With PBEsol on r²SCAN+rVV10 geometries, we obtain for an unsupported (111) thin film of brookite-phase TiO₂ with 2 cation layers (hkl relative to a 9.2 Å × 5.4 Å × 5.1 Å cell, unpassivated) (remark: not checked against measurements; these methods wrongly put other TiO2 phases below rutile) an energy relative to the bulk rutile (P42/mnm) phase of 467.8 meV per cation and an energy of the crystal that it was cut from relative to the bulk rutile (P42/mnm) phase of -41.9 meV per cation.